GFN1-xTB (tight binding) predicts that NbMoSe4 (P-3m1) (-3% uniaxial strain along [11-20], other dimensions held) (remark: doubtful: it relaxed to a cell whose proportions differ from the given one's by over 8%) has a DOS within ~0.4 eV of EF of 0.570 states/eV per atom, a strain-induced change in total energy of 4.720 meV per atom and a tension-positive uniaxial stress of -3.941 GPa.